| crystal | symmetry | case | method | result |
|---|---|---|---|---|
| ZnCaPI | R3m, rhombohedral | - | PET-MAD-S 1.6 (machine-learned potential) | lowest q = 0 optical phonon frequency ν_opt (minus sign if imaginary) 70.35 1/cm |
| NbAu₃Se₄ | P-43m, cubic | - | DFT (r2SCAN) | lowest q = 0 optical phonon frequency ν_opt (minus sign if imaginary) 28.21 1/cm |
| Mg₂CaAs₂ | P-3m1, trigonal | - | DFT (PBEsol) | lowest q = 0 optical phonon frequency ν_opt (minus sign if imaginary) 110.6 1/cm |
| MoW | Cmmm, orthorhombic | +2.4% biaxial (100) strain at constant perpendicular cell length | DFT (PBEsol) | lowest q = 0 optical phonon frequency ν_opt (minus sign if imaginary) 132.6 1/cm |
| Al₄SbPAs₂ | Pm, monoclinic | -3% biaxial (001) strain at constant perpendicular cell length | GFN1-xTB (tight binding) | lowest q = 0 optical phonon frequency ν_opt (minus sign if imaginary) -55.56 1/cm |
| In₃AsSb₂ | I-4m2, tetragonal | +0.75% biaxial strain parallel to (001) | DFT (PBEsol) | lowest q = 0 optical phonon frequency ν_opt (minus sign if imaginary) 35.67 1/cm |
| Al₂O₃ | R3m, rhombohedral | +0.75% biaxial strain parallel to (0001) | DFT (r2SCAN) | lowest q = 0 optical phonon frequency ν_opt (minus sign if imaginary) 229.9 1/cm |
| ZnTe | F-43m, cubic | +1% biaxial strain parallel to (001) | bond-order (force field) | lowest q = 0 optical phonon frequency ν_opt (minus sign if imaginary) 237.9 1/cm |
| wurtzite InSb | - | - | PBE+D3(BJ) | lowest q = 0 optical phonon frequency ν_opt (minus sign if imaginary) 26.37 1/cm |
| 3R-WS₂ | R3m, rhombohedral | +2% biaxial (10-10) strain at constant perpendicular cell length | GFN1-xTB (tight binding) | lowest q = 0 optical phonon frequency ν_opt (minus sign if imaginary) 302.2 1/cm |
| ZrHf₃O₈ | P-42m, tetragonal | -2.4% biaxial strain parallel to (001) | PET-MAD-S 1.6+D3(BJ) (machine-learned potential) | lowest q = 0 optical phonon frequency ν_opt (minus sign if imaginary) 83.65 1/cm |
| AlGa₂N₃ | P3m1, trigonal | uniaxial strain ∥ [11-20]: +1.5% | DFT (LDA) | lowest q = 0 optical phonon frequency ν_opt (minus sign if imaginary) 121.9 1/cm; average electronic part of the relative permittivity 5.286; n∞ (orientational average) 2.299 |
| LiNaS₂ | P6₃/mmc, hexagonal | - | DFT (LDA) | lowest q = 0 optical phonon frequency ν_opt (minus sign if imaginary) -59.91 1/cm |
| rutile (TiO₂) | - | shear strain of +1.8% between the [110] and [001] directions | GFN1-xTB (tight binding) | lowest q = 0 optical phonon frequency ν_opt (minus sign if imaginary) -177.7 1/cm |
| Nb₂SeS | P-6m2, hexagonal | - | DFT (PBEsol) | lowest q = 0 optical phonon frequency ν_opt (minus sign if imaginary) 150.4 1/cm |
| LiInO | P4/mmm, tetragonal | -1.6% biaxial strain parallel to (110) | DFT (LDA) | lowest q = 0 optical phonon frequency ν_opt (minus sign if imaginary) 20.24 1/cm |
| InAl5P6 | Pmm2 | - | GFN1-xTB (tight binding) | lowest q = 0 optical phonon frequency ν_opt (minus sign if imaginary) 58.36 1/cm |
| RuNiAgAl | F-43m | - | SevenNet-0 (machine-learned potential) | lowest q = 0 optical phonon frequency ν_opt (minus sign if imaginary) 109.1 1/cm |
| Pd₂LaAs₂ | I4/mmm, tetragonal | -1% biaxial strain parallel to (001) | PET-OMAD-S (machine-learned potential) | lowest q = 0 optical phonon frequency ν_opt (minus sign if imaginary) 49.70 1/cm |
| anti-Ruddlesden-Popper Ca4Sb2O | I4/mmm | - | PBE+D4 | lowest q = 0 optical phonon frequency ν_opt (minus sign if imaginary) 79.88 1/cm |
| Rb5CuSe3 | P-62m | - | PET-MAD-S 1.6 (machine-learned potential) | lowest q = 0 optical phonon frequency ν_opt (minus sign if imaginary) 17.72 1/cm |
| MoSe₂ | - | sheet, uniaxial Δa/a0 = -0.5%, with a the shortest lattice vector | DFT (PBEsol) | lowest q = 0 optical phonon frequency ν_opt (minus sign if imaginary) 168.1 1/cm |
| Ti₂CSn MAX phase | - | - | PET-MAD-S 1.6 (machine-learned potential) | lowest q = 0 optical phonon frequency ν_opt (minus sign if imaginary) 60.25 1/cm |
| Ge4SnC3 | P3m1 | - | PET-OMat-S (machine-learned potential) | lowest q = 0 optical phonon frequency ν_opt (minus sign if imaginary) 58.22 1/cm |